DFT results

Task: estimate the r2SCAN shifted to the HSE06 gap result for K2CaV2O7 [P-1].
Answer: refractive index at 589 nm in a direction 49° from the b axis 1.79, refractive index at 589 nm in a direction 42° from the b axis 1.87 and n (λ = 589 nm, E at 26° to c) 1.91

Task: estimate the r2SCAN result for La2Ag4Zn3Al [P-4m2].
Answer: reflectance at 450 nm 61 %, reflectance at 550 nm 65 %, reflectance at 633 nm 66 % and reflectance at 650 nm 66 %

Q: What does r2SCAN give for Zr5Ir3 [P63/mcm]?
A: The minimum Zr–Zr interatomic distance is 2.76 Å and the Zr–Ir nearest-neighbor distance is 2.79 Å.

Task: estimate the r2SCAN+rVV10 result for CsRb2At3 [P-3m1].
Answer: average Bader volume of Cs 42.8 Å^3, average Bader volume of Rb 31.6 Å^3 and average Bader volume of At 71.0 Å^3

Task: estimate the r2SCAN result for K3LiIrO4 [C2/c].
Answer: average spin moment per Ir atom including induced moments 3 μB

Q: What does r2SCAN give for BaSr2Cu2 [P4/mbm]?
A: The electric field gradient V_zz at Ba is 5.23 ×10²¹ V/m², the electric field gradient asymmetry η at the barium nucleus is 0.00, the magnitude of C_Q(Ba) is 29.8 MHz, the maximum barium nuclear quadrupole resonance (NQR) frequency is 14.9 MHz, the electric field gradient V_zz at Sr is 4.55 ×10²¹ V/m² and the electric field gradient asymmetry η at the strontium nucleus is 0.08.

Q: What does r2SCAN+U+rVV10 give for Cs2CaMnBr6 [P-3m1]?
A: The conduction-band effective mass is 11.00 m_0.

Q: What does r2SCAN give for ErNi2Al3 [P6/mmm]?
A: The absorption cross section per unit volume of a small sphere in water from 400 to 700 nm is 20 μm²/μm³ and the absorption cross section per unit volume of a small sphere in water from 700 to 1350 nm is 6.4 μm²/μm³.